DFT results

Formula & Space group & Method & Result \\
\hline
ScMgGa3 & Cmcm & r2SCAN meta-GGA & real dielectric function ε$_{1}$(633 nm) -2.1; absorptive part ε$_{2}$ of the complex permittivity for 633 nm light 27 \\
NiCu$_{2}$AgCl$_{6}$ & P$\bar{1}$ & r2SCAN+U & nearest-neighbour Cu–Cl distance 2.21 Å; nearest-neighbour Ni–Cl distance 2.40 Å; nearest-neighbour Ag–Cl distance 2.67 Å \\
Li$_{4}$OCl$_{2}$ & I4/mmm & r2SCAN meta-GGA & electron band mass 0.56 m0 \\
InZnF$_{5}$ & C2/c & r2SCAN meta-GGA & B/G 2.89; compressional wave velocity 5.49 km/s; transverse sound velocity 2.67 km/s; average sound speed v$_{avg}$ 3.00 km/s; T$_{D}$ 375 K; κ$_{min}$ 1.1 W/m·K \\
Pa$_{2}$GeAs$_{3}$ & P$\bar{4}$m2 & r2SCAN meta-GGA & ε$_{2}$^inter(0.5 eV) 27; ε$_{2}$^inter(0.75 eV) 17; ε$_{2}$^inter(1 eV) 16; ε$_{2}$^inter(1.25 eV) 17; ε$_{2}$^inter(1.5 eV) 18; ε$_{2}$^inter(2 eV) 25 \\
GaRu$_{4}$Sc$_{5}$ & P4/mmm & r2SCAN meta-GGA & reflectance at a wavelength of 450 nm 41 %; reflectance at a wavelength of 550 nm 45 %; reflectance at a wavelength of 633 nm 41 %; reflectance at a wavelength of 650 nm 40 % \\
tetragonal CrZrVO₆ & P4₂nm & HSE06 hybrid DFT & theoretical energy gap 2.05 eV \\
InAg$_{4}$Sb & F$\bar{4}$3m & r2SCAN meta-GGA & lightness (L*) 85; a* value -4; yellowness (b*) -2; CIELAB chroma C* 4 \\
KAg$_{3}$CdC$_{6}$N$_{6}$ & P312 & r2SCAN meta-GGA & electron band mass 0.62 m0 \\
Ga$_{4}$AuAg$_{3}$Sr$_{2}$ & P$\bar{4}$m2 & r2SCAN meta-GGA & Sr 4d projected DOS at the Fermi level (states/eV per Sr atom) 0.51; Ag 4d projected DOS at the Fermi level (states/eV per Ag atom) 0.071; Au 5d projected DOS at the Fermi level (states/eV per Au atom) 0.11; Ga 4s projected DOS at the Fermi level (states/eV per Ga atom) 0.050; Ga 4p projected DOS at the Fermi level (states/eV per Ga atom) 0.60 \\
Rh$_{2}$VScSb$_{2}$ & Pmn2$_{1}$ & r2SCAN meta-GGA & electron occupation of the 5s subshell per antimony atom 1.5; occupied Sb 5s band center relative to the valence band maximum -10.13 eV; electron occupation of the 5p subshell per antimony atom 3.6; occupied Sb 5p band center relative to the valence band maximum -3.50 eV \\
Pd$_{6}$La$_{2}$Ge & C2/m & r2SCAN meta-GGA & width of the photon-energy range with hyperbolic dispersion 0.00 eV; average interband ε₂ between 800 and 2500 nm 26 \\
IrPtAgO$_{6}$ & P$\bar{3}$1c & r2SCAN meta-GGA & d ln μ/d ln V of the magnetic moment μ 1.10; bulk modulus of elasticity 84.1 GPa \\
SnGeS$_{2}$ & Pm & r2SCAN+rVV10 & electron band mass 0.32 m0 \\
C$_{12}$H$_{9}$FN$_{2}$O & Cc & r2SCAN+rVV10 shifted to the HSE06 gap & direct absorption onset at α = 1 μm⁻¹ 3.96 eV; theoretical energy difference ΔE (absorption onset minus band gap) 0.01 eV; direct absorption onset at α = 10 μm⁻¹ 3.97 eV; coefficient of direct absorption for 589 nm light 0.00 per μm; ideal solar cell efficiency η (thickness L = 0.5 μm, direct absorption) 0.0 % \\
FeCs$_{5}$O$_{4}$ & P2$_{1}$/c & r2SCAN+U+rVV10 & net magnetic moment μ 0.00 μ_B/atom \\
InZn$_{4}$Pt$_{3}$Sr$_{2}$ & P$\bar{4}$m2 & r2SCAN meta-GGA & bare conduction-electron plasma energy E$_{p}$ 4.57 eV; minimum unscreened plasma energy over polarizations 3.38 eV; energy of the lowest-lying plasmon 11.38 eV; −ε′/ε″ (633 nm) 0.52; percentage of solar radiation absorbed by an opaque slab 33 %; fraction of daylight transmitted by a 10-nm-thick film 31 % \\
SnSiP$_{3}$ & Pnma & r2SCAN meta-GGA & Fermi-level DOS including spin-orbit effects 0.25 per eV per atom \\
PdHf$_{3}$ & Cmcm & r2SCAN meta-GGA & zz component of the Pd electric-field-gradient tensor in its principal axis system 13.5 ×10²¹ V/m²; η of the EFG at Pd 0.26; absolute value of the nuclear quadrupole coupling constant of palladium 215 MHz; position of the highest-frequency peak in the palladium NQR spectrum 63.8 MHz \\
Ga$_{2}$Zn$_{8}$Au & C2/m & r2SCAN meta-GGA & distance between nearest zinc atoms 2.47 Å; nearest-neighbour Au–Zn distance 2.58 Å; nearest-neighbour Zn–Ga distance 2.60 Å \\
AgIrTi$_{4}$ & P4/mmm & r2SCAN meta-GGA & volume 16.3 Å³ per atom \\
CuZrHfSc & P4mm & r2SCAN meta-GGA & N(E$_{F}$) 1.00 per eV per atom \\
monoclinic Cs₂Rb₃KCl₆ & C2/m & r2SCAN+rVV10 & m$_{h}$* (5° from a) 4.5 m0; m$_{h}$* (∥ b) 7.7 m0; m* of holes at 5° from the normal to (001) 8.2 m0 \\
Ru2Si & Cm & r2SCAN meta-GGA & volume 13.2 Å³ per atom \\